La2GaAl5 [Amm2, no. 38]; DFT-LDA; density of states within about 0.4 eV of the Fermi level 0.321 states/eV per atom
HfAs [R3m, no. 160]; rSCAN; density of states within about 0.4 eV of the Fermi level 0.266 states/eV per atom
Ta2Ag [P-1, no. 2]; r2SCAN+SOC; density of states within about 0.4 eV of the Fermi level 0.784 states/eV per atom
Li2NiCuO4 [P2/m], neutral O vacancy (3-fold site), 32-atom cell; HSE06 hybrid DFT; density of states within about 0.4 eV of the Fermi level 0.053 states/eV per atom; spin polarisation near the Fermi level -76.27 %; largest spin moment on one atom 0.853 μB
Hf2Pt3Se5Te5 [Cm, no. 8], As_Se (site 1 of 5), 1 in 10; rVV10 (remark: doubtful: it relaxed to a cell whose proportions differ from the given one's by over 8%); density of states within about 0.4 eV of the Fermi level 0.245 states/eV per atom
CaCo6As4 [P-6m2, no. 187], Rh_Co (11-fold site), 1 in 18; DFT (PBEsol); density of states within about 0.4 eV of the Fermi level 0.686 states/eV per atom
Cr3Al [Pm-3n, no. 223], Pb_Al, 1 in 8; HSE06 hybrid DFT; density of states within about 0.4 eV of the Fermi level 0.544 states/eV per atom
Sr5Pd2In [Fmmm, no. 69], La_Sr (3-fold site), 1 in 20; N12; density of states within about 0.4 eV of the Fermi level 0.659 states/eV per atom
Nb3WSi2C6 [P3m1], Mo substituting for Nb (site 1 of 3), 1 in 9; DFT (PBEsol) (remark: doubtful: the average over energy may be far from the value at the Fermi level itself, and can even change the other way); density of states within about 0.4 eV of the Fermi level 0.470 states/eV per atom
SnSTe [I4_1md, no. 109], neutral V_S, 24-atom cell; DFT (PBEsol) (remark: doubtful: the cells may differ in a second way, such as a distortion that only some of them made, so their differences needn't come from the stated change); density of states within about 0.4 eV of the Fermi level 0.361 states/eV per atom
Ti4N2PSb [P-6m2, no. 187], Se_P, 1 in 4; DFT (PBEsol); density of states within about 0.4 eV of the Fermi level 0.536 states/eV per atom
GeSiC [I4_1md, no. 109]; WC; density of states within about 0.4 eV of the Fermi level 0.163 states/eV per atom
YRh2NiB [P2/m], O substituting for B, 1 in 6; r2SCAN+rVV10; density of states within about 0.4 eV of the Fermi level 0.368 states/eV per atom
NiCu2Al [P4/mmm, no. 123]; r2SCAN+SOC; density of states within about 0.4 eV of the Fermi level 0.408 states/eV per atom
TiTaC2 [P4mm, no. 99], Hf_Ta (site 3 of 3), 1 in 12; mBEEF; density of states within about 0.4 eV of the Fermi level 0.268 states/eV per atom
Y3AuZn2Al3 [P-62m, no. 189]; DFT (PBEsol); density of states within about 0.4 eV of the Fermi level 0.505 states/eV per atom